Compound & Symmetry & Case & Functional & ⁶⁷Zn quadrupolar coupling constant CQ [MHz] & net spin within the atom's Voronoi cell [electrons] \\
\hline
wurtzite ZnO & P63mc, no. 186 & substitutional F impurity at the O site paired with a vacancy on the Zn sublattice (F_O–V_Zn), charge +1, spin 1, about Cs symmetry, nucleus: Zn with 4 O at 1.94 to 2.01 Å, 2.01 Å from the atom with the most spin, mean of 2 alike, the lower in isotropic coupling's size of 2 such & DD-PBE0 on HSE06 geometries & 17.3 & 0.009 \\